Crystal, System, Method, Remark, +1/0 trap level above the valence band edge of amorphous ZrO2 [eV]
defect complex V_O + 2 H near the heterointerface of an amorphous ZrO2 film on amorphous Al2O3, at a depth of 0.1 Å in amorphous Al2O3 from interface 1, HISS, one site in one model; a metastable level in HSE06; the same calculation in HSE06 missed its lab check, 3.57